diamond (C), Al_C–B_C; r²SCAN; association energy (positive means attraction) for (Al_C-B_C)^{0} formed from Al_C^{+} + B_C^{-} 1.75 eV; association energy (positive means attraction) for (Al_C-B_C)^{-} formed from Al_C^{0} + B_C^{-} -0.06 eV; association energy (positive means attraction) for (Al_C-B_C)^{2-} formed from Al_C^{-} + B_C^{-} -3.11 eV
monoclinic ZrO2 in P21/c, Al on Zr's site next to Sr on Zr's site; HSE (remark: the host may rearrange around Al_Zr–Sr_Zr(-1); the host may rearrange around Sr_Zr(0)); association energy (positive means attraction) for (Al_Zr-Sr_Zr)^{-} formed from Al_Zr^{-} + Sr_Zr^{0} 1.65 eV
diamond cubic Si in Fd-3m, no. 227, Bi_Si–P_Si; HSE; association energy (positive means attraction) for p-type limit, E_F = E_v -0.48 eV; association energy (positive means attraction) for E_F = E_v + E_g/2 -0.48 eV; association energy (positive means attraction) for n-type limit, E_F = E_c 0.55 eV; association energy (positive means attraction) for neutral defects 0.55 eV
α-quartz GeO2 in P3_121, no. 152, N_O–V_O; HSE (remark: N_O–v_O(+1) has rearranged away from the named sites); association energy (positive means attraction) for (N_O-V_O)^{+} formed from N_O^{0} + V_O^{+} 2.84 eV
quartz (SiO2) in P3_221, no. 154, As_Si–N_O; HSE; association energy (positive means attraction) for p-type limit, E_F = E_v -0.72 eV; association energy (positive means attraction) for E_F = E_v + E_g/2 2.76 eV; association energy (positive means attraction) for neutral defects 3.46 eV
sapphire (Al2O3), Hf_Al–Hf_Al; HSE (remark: some electrons of Hf_Al–Hf_Al(-3) may be the host's own; some electrons of Hf_Al(-2) may be the host's own); association energy (positive means attraction) for n-type limit, E_F = E_c 1.82 eV
HfO2 (hafnium oxide) in Pca2_1, no. 29, Ta_Hf–Zr_Hf; r²SCAN (remark: some electrons of Ta_Hf(-3) may be the host's own); association energy (positive means attraction) for (Ta_Hf-Zr_Hf)^{3-} formed from Ta_Hf^{3-} + Zr_Hf^{0} 0.15 eV
β-Si3N4 in P63/m, vacancy of N next to a vacancy of Si; PBE0 (remark: v_Si can rearrange into a lower defect); association energy (positive means attraction) for (V_N-V_Si)^{2+} formed from V_N^{2+} + V_Si^{0} 3.88 eV; association energy (positive means attraction) for (V_N-V_Si)^{+} formed from V_N^{+} + V_Si^{0} 3.55 eV; association energy (positive means attraction) for (V_N-V_Si)^{0} formed from V_N^{+} + V_Si^{-} 3.78 eV; association energy (positive means attraction) for (V_N-V_Si)^{-} formed from V_N^{+} + V_Si^{2-} 4.15 eV; association energy (positive means attraction) for (V_N-V_Si)^{3-} formed from V_N^{-} + V_Si^{2-} 5.20 eV